DFT results

With PET-MAD (a learned potential), we obtain for the O diffusion hop along the Ge–CH2–Si⁴⁺ path (Ge on one Si⁴⁺ site, CH2 on the O site) in a-SiO2 with an O vacancy (across 43, ∠Si–O–Si = 158°) a final-state energy relative to the initial state of the hop of -0.679 eV and a migration energy of 1.87 eV.
With PET-MAD (a learned potential, grain ang: 18, relaxed ang: 13), we obtain for a Σ11(113) CSL boundary in Cu with C occupying interstice 1 in a 4-fold enlarged cell a segregation energy per defect of -0.713 eV, a grain boundary excess energy of 0.0768 J/m^2 and an excess volume of 0.206 Å.
With PET-MAD (a learned potential), we obtain for a (10-13) grain boundary in Ru, second form, with S in hole 1 and S for its tight atom a segregation energy per defect of -0.723 eV, a grain boundary excess energy of -0.123 J/m^2 and an excess volume of 1.05 Å.
With PET-MAD (a learned potential), we obtain for oxygen on Mo(110) at +1% strain an O chemisorption energy at 1/4 ML of -5.10 eV, a differential Ead of O (θ from 1/4 to 1/2 ML) of -4.86 eV, a ΔE_ads(O, 1/2 → 1 ML) of -4.25 eV and a frequency of the oxygen vibration normal to the surface at 1/4 ML coverage of 471 cm⁻¹.
With LDA (Quantum ESPRESSO, on a learned potential's structure, mesh ang: 38), we obtain for a Σ11(113) grain boundary in Cu with S for its roomy atom, in a 3-fold cell a segregation energy per defect of -0.244 eV.
Calculations on a Σ17(334) grain boundary in Mo with S in hole 3 with PET-MAD (a learned potential) yield a segregation energy per defect of -2.48 eV, a grain boundary excess energy of 0.427 J/m^2 and an excess volume of 0.484 Å.
With PET-MAD (a learned potential), we obtain for a Σ13(510) grain boundary in Cu with S in hole 1 and O in hole 2 and its roomy atom taken out and its tight atom taken out a segregation energy per defect of -0.827 eV and an excess volume of 1.29 Å.
Calculations on the In-on-Si defect in atomic layer 3 (site 2, next to 4 Si atoms) of the Si/amorphous Ti0.50Si0.50 junction, sample 1 with HSE06 + spin-orbit coupling yield a dopant segregation energy referenced to the bulk of -0.556 eV and an electron barrier height shift of 0.410 eV.
With PET-MAD (a learned potential), we obtain for Al migration along the Si⁰-Si³⁺-O path at the Si(110)/SiO2 interface (model E, entry 2, Si-Si bond length 2.30 Å, Si-O-Si angle 121°) in the +1 charge state a formation energy (references: atom in bulk crystalline Si, host with the same charge) of 0.683 eV and a migration energy of 1.65 eV.
With HSE06 (VASP, on relaxed structures, arrangements: 3), we obtain for Si migration along C–O–Si⁴⁺ at the Si(001)/SiO2 interface under -3.0% strain (C substituting for Si³⁺, model A, crossing 5, ∠Si–O–Si = 134°) an energy of formation relative to the atom in the silicon crystal of 2.17 eV and a final-state energy relative to the initial state of the hop of 1.43 eV.
Calculations on oxygen on a monolayer of Al on Re(0001) with the mean of r2SCAN and BEEF-vdW (remark: may be unconverged) yield a work-function change Δφ at 1/4 monolayer of 0.46 eV.
With HSE06 + spin-orbit coupling, we obtain for silicon contacted by amorphous Ti0.50Si0.50 (wide sample 8) with S in place of Si at site 6 of plane 4 (4 neighboring Si atoms) a dopant segregation energy referenced to the bulk of -1.63 eV and an electron barrier height shift of -0.460 eV.
With HSE06 + spin-orbit coupling, we obtain for the Ga-doped a-Ti0.33Si0.67 contact on Si (sample 4, dopant on Si site 1 in the film, next to 4 Si) a dopant segregation energy referenced to the bulk of -1.10 eV and an electron barrier height shift of 0.266 eV.
Calculations on atomic oxygen on the Ru(0001) surface following a 1 L O2 exposure at 250 K with PET-MAD (a learned potential) yield a differential adsorption energy of atomic oxygen at the coverage reached of -3.40 eV and a mean ΔE_ads per adsorbed O atom of -3.49 eV.
Calculations on the Sb-on-Si defect in atomic layer 3 (site 1, next to 4 Si atoms) of the Si/amorphous Co0.50Si0.50 junction, sample 2 with DFT (r2SCAN) yield a V_doped − V_undoped of 7.93 Å3, an energy retained once the dopant has been removed of 0.00056 eV and an abs(ΔV) remaining after removal of the dopant of 0.43 Å3.
Calculations on the insertion P(NH2) + H3Ge–OH → H3Ge–P(NH2)–OH with MP2 (PySCF) yield an E(products) − E(reactants) of -222.98 kJ mol⁻¹.
Calculations on a (10-11) grain boundary in Ru with interstitial O at site 3 and substitutional O at the tight site (2-fold supercell) with LDA (SIESTA, on a learned potential's structure, single-ζ) yield a resistance-area product of 0.7298 fΩ m².
With PET-MAD (a learned potential), we obtain for a (10-13) grain boundary in Ru with S in hole 1 and C for its roomy atom a segregation energy per defect of -0.551 eV, a grain boundary excess energy of -0.169 J/m^2 and an excess volume of 0.975 Å.
Calculations on a Σ13(320) GB in Ir with r2SCAN (our DFT code, on a learned potential's structure) yield a resistance-area product of 0.3554 fΩ m².
With HSE06 + spin-orbit coupling, we obtain for arsenic in place of germanium at site 6, coordinated to 5 Ti and 2 Si, inside the amorphous Ti0.50(Si,Ge)0.50 layer contacting the Si0.5Ge0.5 substrate (sample 6) a dopant segregation energy referenced to the bulk of -1.18 eV and an electron barrier height shift of -0.019 eV.
With hybrid DFT (HSE06), we obtain for B hopping along Ge(for Si⁰)-Ge(for Si¹⁺)-O at a Si(110)/SiO2 interface, model A (entry 77: Si-Si 2.39 Å, Si-O-Si 164°) a final-state energy relative to the initial state of the hop of -1.75 eV and a migration energy of 0.878 eV.
Calculations on a Σ19(331) iridium grain boundary containing an interstitial sulfur impurity at site 1 with LDA (CP2K, on a learned potential's structure) yield a resistance-area product of 0.8878 fΩ m².
With HSE06 + spin-orbit coupling, we obtain for the B-on-Si defect in atomic layer 3 (site 2, next to 4 Si atoms) of the Si/amorphous Ti0.50Si0.50 junction, sample 26 a dopant segregation energy referenced to the bulk of -1.03 eV and an electron barrier height shift of 0.376 eV.
Calculations on the S-for-Ge substitution at plane 3, site 7 (2 Ge + 2 Si coordination) in wide sample 1 of the a-Ti0.50(Si,Ge)0.50-on-Si0.5Ge0.5 contact with PET-MAD (a learned potential, unrelaxed) yield a dopant segregation energy referenced to the bulk of -0.714 eV.
Calculations on a substitutional selenium impurity at the a-Ti0.50(Si,Ge)0.50-on-Si0.5Ge0.5 contact (sample 14, atomic plane 4, Si site 1, first shell of 2 Ge and 2 Si) with a tunnelling model on r2SCAN (VASP, unrelaxed) yield a decimal logarithm of the specific contact resistivity in ohm cm² of -9.47.
With BEEF-vdW (Quantum ESPRESSO, free layers: 2, layers: 4), we obtain for O-covered Ta(110) an O chemisorption energy at 1/4 ML of -4.83 eV and a work-function change Δφ at 1/4 monolayer of -0.23 eV.
Calculations on Ga for Ge in plane 3 (site 5, with 2 Ge and 2 Si as neighbours) at a contact of amorphous Ti0.50(Si,Ge)0.50 on Si0.5Ge0.5, wide sample 7 with a tunnelling model on HSE06 (our DFT code, unrelaxed) yield a decimal logarithm of the specific contact resistivity in ohm cm² of -9.27.
Calculations on the Cu Σ5(310) grain boundary co-doped with one C atom in void 1 and one S atom in place of Cu at the roomy site with r2SCAN (our DFT code, relaxing) yield a segregation energy per defect of -0.612 eV, a grain boundary excess energy of -0.00917 J/m^2, an excess volume of 1.48 Å and a resistance-area product of 1.239 fΩ m².
With DFT (r2SCAN), we obtain for the Ru grain boundary on (11-24) with its tightly packed Ru atom replaced by C a segregation energy per defect of -0.755 eV, a grain boundary excess energy of 1.57 J/m^2, an excess volume of 0.411 Å and a resistance-area product of 0.7488 fΩ m².
Calculations on a Σ3(111) grain boundary in Cu with r2SCAN (our DFT code, on a learned potential's structure, coarse mesh) yield a grain boundary excess energy of 0.0359 J/m^2.
Calculations on a Σ17(530) molybdenum grain boundary with oxygen segregated to interstitial site 1 with PET-MAD (a learned potential) yield a segregation energy per defect of -2.23 eV, a grain boundary excess energy of 0.548 J/m^2 and an excess volume of 0.345 Å.
Calculations on a Σ3(111) grain boundary in Ir with Si for its tight atom, in a 2-fold cell with PET-MAD (a learned potential) yield a segregation energy per defect of -0.144 eV and an excess volume of 0.979 Å.